Within DFT (r2SCAN), CuAlTeSe (Cc) is found to have an ε_elec from r2SCAN of 7.88.
BeGeN2 (P-4m2) was studied in DFT (r2SCAN), where its density equals 4.95 g/cm³, its energy above the lowest-energy combination of other phases equals -158 meV atom⁻¹ and its cohesive energy per atom equals 5.08 eV atom⁻¹.
Zr4O5N2 (Cc) was studied in DFT (r2SCAN), where its formation energy from the elements equals -3.1 eV atom⁻¹.
Within r2SCAN+rVV10, RbTlIn2Se4 (I422) (temperature: 300) is found to have a lattice thermal conductivity along the c axis at room temperature (BTE, r2SCAN) of 1.12 W/m·K.
Within r2SCAN+rVV10, the CsHg3Cd3GeAs3Se12 (13-41) surface (R3) (remark: perhaps lowered by a distortion) is found to have a surface formation energy of 0.5 J/m2.
BaCu2SnSe4 (Ama2) was studied in r2SCAN+rVV10, where its modulus of elasticity in shear equals 23 GPa and its Young's modulus E equals 58 GPa.
ordered BeGe0.5Si0.5N2 (P21) was studied in Boltzmann equation in the hybrid HSE06, where its κ_C/(κ_P + κ_C) at room temperature (phonon BTE, HSE06) equals 0.17 %, its κ_L anisotropy (max/min) at room temperature from the HSE06 phonon BTE equals 1.13, its HSE06-BTE phonon thermal conductivity at room temperature, minimised over all directions equals 69.26 W/m·K, its HSE06-BTE average phonon linewidth normalized by frequency at room temperature equals 0.20 % and its directionally averaged HSE06 κ_L at room temperature equals 73.0 W/m·K.
Within DD-r2SCANH with spin-orbit coupling, GaAlF6 (Imma) is found to have an offset of the lowest direct gap above the band gap computed with DD-r²SCANH of 0.15 eV.
In3AlN4 (I-42m) was studied in r2SCAN+rVV10, where its direction-averaged CLTE at room temperature (full QHA with r2SCAN) equals 3.6 ppm/K, its dispersion-corrected r²SCAN fraction of the positive part of CTE(300 K) compensated by modes with γ_i < 0 equals 6 % and its vdW-corrected r2SCAN thermoelastic relaxation strength at room temperature equals 2.52 parts per thousand.
MgAl2SiP4 (Cm) was studied in DD-r2SCANH, where its offset of the lowest direct gap above the band gap computed with DD-r²SCANH equals 0.22 eV.
Within r2SCAN+U, RaBa2Cu2O5 (Cmcm) is found to have a maximum local magnetic moment of 0.56 Bohr magnetons, a μ_0M_s of 0.00 T and an energy gain of the FM state over the most stable alternative spin configuration of -144 meV per magnetic atom.
Cs2Au2Cd (Immm) was studied in r2SCAN, from the optical spectrum, where its Drude plasma frequency equals 4.03 eV.
Within r2SCAN+rVV10, the TiWO4 (11-1) surface (P21/c) is found to have a WF of 4.4 eV.
the MgSiTeO6 (210) surface (P42nm) was studied in DFT (r2SCAN) (remark: may be polar), where its surface formation energy equals 1.5 J/m2.
Within r2SCANh, LaAg2Ti2NbO9 (Fmmm) is found to have a total magnetic moment per atom of 0.0 μB/atom.
Within DFT (r2SCAN), Hf3Zr2NbN6 (C2/m) is found to have a modulus of elasticity in shear of 156 GPa and a Young's modulus E of 394 GPa.
Within hybrid DFT (HSE06), TiFeRhAl (P42/mmc) is found to have a computed electronic band gap of 0.3 eV.
LiMg2FeO4 (Pmn21) was studied in r2SCAN+U+rVV10, where its total magnetic moment per atom equals 0.0 μB/atom.
Within r2SCAN+rVV10, ordered Na0.5Li0.5Ca2SbO (Pmm2) is found to have a formation energy from the elements of -1.9 eV atom⁻¹.
NaCoGe2O6 (P-31m) (temperature: 300) was studied in hybrid DFT (HSE06), where its κ_L along the highest-κ_L direction (BTE, HSE06, 300 K) equals 19.77 W/m·K, its isotopically pure mean κ_L at room temperature (HSE06, BTE) equals 14.02 W/m·K, its 4-phonon scattering normalised by total scattering for heat-transporting modes at room temperature (phonon Boltzmann equation, HSE06 hybrid DFT) equals 15.3 %, its thermal-conductivity-weighted median phonon mean free path at room temperature from HSE06 BTE calculations equals 25.8 nm, its lattice thermal conductivity κ_a at room temperature (Boltzmann transport, HSE06 hybrid functional) equals 19.77 W/m·K and its lattice thermal conductivity along the b axis at room temperature from the Boltzmann transport equation with HSE06 equals 19.77 W/m·K.
Ba2Hf2Ge3O12 (I41/acd) was studied in DFT (r2SCAN), where its volume equals 15 Å³/atom.
Within DFT (r2SCAN), Bi4Ru3IrO14 (R-3m) is found to have a modulus of elasticity in shear of 90 GPa and a Young's modulus E of 233 GPa.
LiCu2Mn6Te9 (Imm2) was studied in DFT (r2SCAN), where its modulus of elasticity in shear equals 8 GPa and its Young's modulus E equals 23 GPa.
Within DFT (r2SCAN), Sc6Ag5 (Immm) is found to have a volume of 21 Å³/atom.